When the etch step (*Ge)(*Si)(*SiH)GeH + H2O(g) → (*Ge)(*SiH)GeH(OH) + *SiH (H2O breaking the Ge-Si back bond) on Si₀.₅Ge₀.₅(100)(2×1) with two H per dimer (one on each atom) (reacting Ge (pre-reaction bonds Ge–H 1.54, Ge–Si 2.40/2.46, Ge–Ge 2.44 Å), 2.40 Å bond broken, 1.22 nm² slab cell) is calculated with transition-state theory on RPBE//r2SCAN+rVV10 (remark: r2SCAN+rVV10 missed its lab check on barriers; one random arrangement of the alloy), the log10 of the rate of crossing the barrier in s⁻¹ (from the gas at 1 Torr, per free site, 25 °C) is -29.6, the log10 of the rate of crossing the barrier in s⁻¹ (from the gas at 1 Torr, per free site, 250 °C) is -15.9 and the log10 of the rate of crossing the barrier in s⁻¹ (from the gas at 1 Torr, per free site, 600 °C) is -8.5. We ran transition-state theory on rev-vdW-DF2//r2SCAN+rVV10 on the reaction Si3H8(g) → Si2H5* + SiH3* (dissociative adsorption) at the two atoms of one dimer (bare Ge and bare Ge) on Cl-terminated Ge(001)-(2×1) except at the reaction site (slab model with a 2.56 nm² lateral cell) (remark: r2SCAN+rVV10 missed its lab check on barriers; one fragment hasn't reached its own site) and found that its log10 of the rate of crossing the barrier in s⁻¹ (from the gas at 1 Torr, per free site, 400 °C) is 2.1, its log10 of the rate constant of crossing the barrier in s⁻¹ (from the adsorbed state, 300 °C) is 7.3, its log10 of the rate constant of crossing the barrier in s⁻¹ (from the adsorbed state, 400 °C) is 8.0 and its log10 of the rate constant of crossing the barrier in s⁻¹ (from the adsorbed state, 500 °C) is 8.5.